Computed values

r2SCAN+D3(BJ) predicts that ZrSnS3Se in P3m1 (-0.75% biaxial strain in the (0001) plane) has a strain normal to the (0001) plane of 0.456 %.
DFT (PBE) predicts that Cd₇ZnS₄Te₄ in R3m ([0001] axis strained uniaxially by +1%) has an energy relative to the unstrained cell of 0.575 meV/atom and a uniaxial stress, positive in tension of 0.615 GPa.